## RbCr3O8 (P-3, #147)
r²SCAN+U results
remark: the magnetic order is undecided
magnetization M: 0.2 Bohr magnetons per atom